Calculated properties

diamond (C), doped with 10^18.5 cm⁻³ B, grown at 1700 °C was studied in VASP (PBEsol with hybrid band edges) (remark: in holes, at the solubility limit), where its log₁₀(doping limit/cm⁻³) equals 17.76.
Within DFT-r2SCAN, magnesium cadmium iodide (MgCd₂I₆) in No. 162 is found to have an optical dielectric constant calculated with r2SCAN of 4.56.